DFT results

crystal, symmetry, case, functional, remark, result
Ge DB (Si3≡Ge•) near the relaxed-Si0.75Ge0.25(001)/SiO2 interface, -, "0.5 Å into the Si0.75Ge0.25 from interface 2, total charge 0, reaction: Ge• + NH3 → Ge-NH2 + H", LC-ωPBE + transition-state theory with a kT/h prefactor, "one path at one site in one model; the bonds that change differ from those named; the released atom ends up bonded, not free; an end point may not be fully relaxed; the products have a lower arrangement; not checked against measurements", "log10 of the backward rate constant in s⁻¹, including ZPE correction, at 125 °C 6.8; log10 of the backward rate constant in s⁻¹, including ZPE correction, at 400 °C 9.6"
"hydroxylated α-cristobalite SiO2(101) (single silanols, 4.9 OH/nm²)", -, "N atom (in C4H12NO3Si; bonded to H, C and Si; accepting an H bond from O, donating an H bond to O) of the adsorbed product of the step O-SiH2(NHtBu)* + O3 → O-SiH(NHtBu)(OOOH)* (earlier: SiH2(NHtBu)2 binds at O-H and loses NHtBu as tBuNH2), coverage 0.61 per nm²", r2SCAN+rVV10, the product may have lower forms, "internuclear distance of the nitrogen-hydrogen bond 1.02 angstrom; internuclear distance of the nitrogen-carbon bond 1.50 angstrom; internuclear distance of the nitrogen-silicon bond 1.74 angstrom; accepted H-bond length (H···acceptor, O donor) 1.62 angstrom; r(H···O) as hydrogen-bond donor 2.05 angstrom; perpendicular height above the outermost heavy atom of the adsorbate-free substrate 1.2 angstrom"
anatase TiO2 co-doped with 1 In and 1 Ta on Ti sites per 16 formula units, -, "lowest arrangement found, stress-free, space group Pm, the ideal anatase cell's axes a ≤ b", GGA-PBEsol, "not checked against measurements; functionals disagree on whether it's polar; the cell is polar, so this may be a frozen ferroelectric's response; includes local shifts around the defects", ionic contribution to the polarization based on formal charges 1.2 μC/cm²
a single Ru adatom at a B step (with a triangular microfacet) of Ag(111), -, -, r2SCAN+rVV10, "this method missed its lab check on barriers; the adatom is metastable, as it's lower once it enters or rearranges the surface", "migration barrier on the upper terrace, by hopping 0.022 eV; energy barrier for hops parallel to the step, at its lower edge 0.466 eV; descent saddle-point energy for the hop mechanism, relative to the upper-edge adsorption site 0.609 eV; Ehrlich–Schwöbel barrier via hopping (saddle-point energy at the step minus that on the terrace) 0.591 eV; Ea for step descent by exchange (initial state at the upper step edge) 0.027 eV; saddle-point energy for step descent by exchange relative to the terrace-diffusion saddle point 0.009 eV"
"indium zinc oxide (amorphous, 1 In per 2 Zn)", -, "O atom (bonded to 1 In and 3 Zn; to 1 In and 2 Zn without the defect; 2.84 Å from the defect) at an O vacancy holding two H (charge 0; as two H on metals; the missing O was bonded to 2 In and 1 Zn; nearest metals Zn at 1.8 Å, In at 1.9 Å, In at 2.4 Å, In at 3.1 Å and Zn at 3.6 Å)", r2SCAN meta-GGA, not checked against measurements; a learned potential made the glass; with the core hole its sign may differ, "initial-state O 1s core-level shift (CLS) from the mean O binding energy in the defect-free film -0.39 eV; initial-state contribution to the O 1s binding energy shift, referenced to the same atom with no defect present -0.03 eV"
Zn2SnO4, P4122, B on Sn's site, r2SCAN meta-GGA, -, QTAIM charge of the B atom with the defect in the +2 charge state 2.42 e; QTAIM charge of the B atom with the defect in the -1 charge state 2.42 e
atomic C on the Si-terminated MnP-type RhSi(011) surface, -, "axes b < a < c, 1.3 C atoms/nm², most stable site", rev-vdW-DF2, this method missed its lab check on pure metals, "E_ads = E(slab + C) − E(slab) − [E(CH4, gas) − 2 E(H2, gas)] 2.83 eV"
the reaction Co(iPr-amd)2(g) + 12 HCOOH(g) → Co(s) + 4 HCN(g) + 24 CO(g) + 27 H2(g), -, "iPr-amd: N,N'-diisopropylacetamidinate", RPBE//rev-vdW-DF2, "this method missed its lab check, putting depositions too far uphill", electronic energy of reaction 33.97 eV; reaction Gibbs energy at 200 °C with all gaseous species at partial pressures of 1 bar -0.97 eV; reaction Gibbs energy at 300 °C with all gaseous species at partial pressures of 1 bar -6.78 eV; reaction Gibbs energy at 400 °C with all gaseous species at partial pressures of 1 bar -12.62 eV
a free-standing (011) film of 8 cation layers cut from polar orthorhombic (Pca21) Hf0.5Zr0.5O2, -, "polar axis c, Hf and Zr in alternate planes, with 3 H2O taken up on each face and 1 × (H⁺ taken off on the positive face and H⁺ added on the negative face) per 37 Å² cell", PBEsol on r2SCAN+rVV10 geometries, not checked against measurements; some molecules are loosely bound and turn easily; sensitive to the arrangement of H, vacuum-level shift on going from the negatively to the positively polarised face -0.67 eV
CHCCHCC adsorbed on Al/Co-terminated CoAl(110) precovered with 6.6 O per nm², -, 0.91 nm² cell, RPBE//rev-vdW-DF2, "the same calculation in rev-vdW-DF2 missed its lab check on clean surfaces; the layer rearranges into a higher form than its reference, and a lower one may exist", "E_f (vs. CH4(g), H2(g)) 8.65 eV; ΔΔE_ads vs. clean surface (positive = weaker binding) 1.07 eV"
"V_O defect in amorphous Ga-Zn oxide, Ga/Zn = 5/1", -, "Fermi level at the conduction band minimum, against ½O2", HSE06 (relaxed in HSE06), a learned potential made the glass; not checked against measurements, "sample-to-sample standard deviation of E_form at the most favourable site, charge state +2 0.20 eV"
HfSiO4 (hafnium(IV) silicate), I41/amd, "P_Si-N_O, charge +1, spin 1/2, about Cs symmetry, nucleus: Si with 4 O at 1.62 to 1.63 Å, 4.05 Å from the atom with the most spin", r2SCAN on HSE06 geometries, the isotropic part lacks core polarization, Si-29 contact hyperfine constant 1.27 MHz; axial component b of the ²⁹Si hyperfine tensor (A∥ = a + 2b) -0.18 MHz